DFT results

TaNb₅C₆ (P6̄, no. 174), -1% biaxial strain in the (0001) plane by GGA-PBEsol → volume 11.8 Å³ per atom
La₂YAl₃O₉ (P3̄m1, no. 164) by GGA-PBE → energy of formation -3.23 eV per atom
PbCd₅S₂Se₄ (Cm, no. 8), -1.5% uniaxial strain along [010] by GLLB-SC → mean electron mass 0.22 electron masses
BaAl₂HfO₆ (R32, no. 155), at 6 GPa by GGA-PBEsol → theoretical band gap 3.17 eV
KCuH₃ (I4/mcm, no. 140), +1.2% uniaxial strain along [110] by GGA-PBEsol (remark: doubtful: the cells may differ in a second way, such as a distortion that only some of them made, so their differences needn't come from the stated change) → lowest optical phonon at the zone centre (negative if imaginary) 79.90 cm⁻¹
InGaAlP₃ (Cm, no. 8), +0.75% biaxial strain in the (100) plane by HSE06@PBE → theoretical band gap 2.19 eV
TiWN (Cm, no. 8), -1.5% biaxial strain in the (001) plane by r²SCAN → longest distance from Ti to its first shell of neighbours 2.081 Å, strain normal to the (001) plane 1.355 %
Ag₃Al₅ (Amm2, no. 38) by DFT-LDA → density of states within about 0.2 eV of the Fermi level 0.342 states/eV per atom